First-principles data

At the DFT-LDA level, Al3Pt (Cmcm) shows an electronic DOS in a window of about ±0.2 eV centered on the Fermi energy of 0.275 states/eV per atom. At the mBEEF level, ScTiMn4 (F-43m) (remark: doubtful) shows a formation energy per atom of 0.09 eV per atom. According to MS0, F6MgSn (Fm-3m) (remark: doubtful) has a hole eff. mass (directional harmonic avg.) of 2.844 m_e. According to vdW-DF-cx, Al2InN4Sc (R3m) (+1% biaxial strain in the (0001) plane) has a calculated energy band gap of 1.51 eV.